First-principles data

compound; space group; method; result
tetragonal Cs₂SeCl₂Br₄; No. 139; PET-OMat-S+D3(BJ) (machine-learned potential); volume 33.7 Å³/atom
trigonal TiNi₂Si₆; No. 164; rev-vdW-DF2; density of states within about 0.2 eV of the Fermi level 0.406 states/eV per atom
CoNiAs; P-62m; RPA@r2SCAN; formation energy -0.14 eV/atom
hexagonal Ni₇Ge; No. 187; HSE06; "density of states within about 0.2 eV of the Fermi level 0.261 states/eV per atom; spin polarisation near the Fermi level -11.74 %; largest spin moment on one atom 1.020 μB"